Calculated properties

- C on Si's site with added H near the interface of nitrided SiO2 on the polar faces of 4H-SiC, interface 1, nitrided SiO2 against the Si face ((0001)) of 4H-SiC, 5.8 Å into the 4H-SiC: HISS (remark: one site in one model; shallow levels aren't counted) stable charge with the Fermi level at the VBM of 4H-SiC 1 e, stable charge with the Fermi level at the CBM of 4H-SiC -1 e